DFT results

1. an O vacancy with added 2 H near the interface of amorphous HfO2 on amorphous SiO2, 5.5 Å into the amorphous HfO2 from interface 1: HISS (remark: one site in one model; the same calculation in HSE06 missed its lab check) transition level above valence band of amorphous HfO2 (+2/0) 4.26 eV